DFT results

Formula & Space group & System & experimental value & Method & Remark & Result \\
\hline
Sn2NbS6 & P-31m, #162 & - & - & DFT (LDA) & - & density of electronic states g(E) within roughly 0.2 eV on either side of the Fermi level 0.262 states/eV per atom \\
GaAlMn2Ge2 & Imma, #74 & FM state & - & MVS & - & total magnetic moment per atom 0.9 μ_B/atom \\
PtZnAg8La10 & I4/mmm, #139 & - & - & SevenNet-0 (machine-learned potential) & without LO-TO splitting & ω_max(Γ) 126 1/cm \\
Sr4SeTe3 & Cmmm, #65 & +1.2% strain applied along the [100] axis & - & hybrid DFT (HSE06) & - & maximum distance from Te to its first-shell neighbors 3.375 angstrom; average lateral strain -0.317 % \\
MgCo2BiO6 & R3 & -3% biaxial strain in the (0001) plane, other dimensions held & - & DFT-PBEsol & - & density of electronic states g(E) within roughly 0.2 eV on either side of the Fermi level 0.368 states/eV per atom; strain energy per atom 30.79 meV/atom; mean in-plane stress σ∥ (positive = tensile) -17.21 GPa \\
Ni4Ir4Fe & I4/mmm, #139 & - & - & MS1 & - & density of electronic states g(E) within roughly 0.2 eV on either side of the Fermi level 0.939 states/eV per atom; electron spin polarization in an energy window around EF 5.23 %; highest spin moment of any atom 2.627 Bohr magnetons \\
InTi3O & Cmcm, #63 & P = 3 GPa & - & DFT-PBEsol & - & atomic volume 14 A^3/atom \\
Bi2PrZn3 & P-3m1, #164 & - & - & DFT-PBEsol & - & theoretical energy gap 0.0 eV \\
MoVSnS6 & P3m1, #156 & - & - & r2SCAN+rVV10 & - & density of electronic states g(E) within roughly 0.2 eV on either side of the Fermi level 0.289 states/eV per atom; electron spin polarization in an energy window around EF 52.08 %; highest spin moment of any atom 1.289 Bohr magnetons \\
Mn2KS2 & I4/mmm, #139 & - & - & DFT (LDA) & doubtful: the result may owe much to the strain of another method's geometry & total magnetic moment per atom 0.8 μ_B/atom \\
Na3TaF8 & C2/c & at 6 GPa & - & hybrid DFT (HSE06) & - & theoretical energy gap 6.8 eV \\
zinc blende gallium nitride & F-43m, #216 & +1.6% strain applied along the [110] axis & unstrained GaN (zincblende, F-43m): electron mass = 0.15 m_e & DFT-PBEsol & - & electron effective mass 0.15 m_0 \\
monoclinic indium tantalate & - & +2% biaxial strain in (010), no Poisson relaxation & - & DD-RSH-CAM & - & theoretical energy gap 6.0 eV \\
Na2Se5 & C2/m, #12 & - & - & hybrid DFT (HSE06) & - & theoretical energy gap 1.1 eV \\
Sn4Ge2S3Te3 & P3m1, #156 & - & - & hybrid DFT (HSE06) & doubtful: the gap is so narrow that the bands may be crossed or inverted & theoretical min. direct gap 0.508 eV \\
CrInFBrCl & Pmm2, #25 & magnetic moments reversed on every other (001) plane & - & DFT-PBEsol & - & atomic volume 21 A^3/atom \\